Simulation summary

harmonic transition-state theory on r2SCAN+rVV10//rev-vdW-DF2 predicts that the decomposition of surface-bound CH<sub>3</sub>CHCHCH<sub>2</sub> to surface-bound CH<sub>2</sub>CHCHCH<sub>2</sub> and hydrogen adatom on Ru(10-15) (remark: the same calculation in rev-vdW-DF2 missed its lab check on barriers) has a log10 of the forward rate constant in s⁻¹ (200 °C) of 13.0, a log10 of the forward rate constant in s⁻¹ (300 °C) of 13.1, a log10 of the forward rate constant in s⁻¹ (400 °C) of 13.1 and a log10 of the backward rate constant in s⁻¹ (300 °C, per site at unit coverages) of 6.5.